Simulation summary

An In atom (neighbours O at 2.06, 2.08, 2.09, 2.17 and 2.28 Å; nearest metal Zn at 3.12 Å; 6.07 Å from the defect) at an O vacancy holding one H (charge 0; as H on metal; the missing O was bonded to 2 In and 1 Ga; nearest metals Ga at 1.9 Å, In at 2.3 Å, In at 2.4 Å, In at 2.9 Å and Ga at 3.2 Å) in amorphous InGaZnO4 of low density (5.24 g/cm³) was studied in LAK on r2SCAN geometries (remark: a learned potential made the glass; this form is never the stable one in HSE06), where its s-like net spin within the atom's PAW radius equals 0.004 electrons, its l = 1 projected spin population in the atom's PAW augmentation sphere equals 0.001 electrons and its d-projected spin population within the atomic PAW sphere equals 0.000 electrons.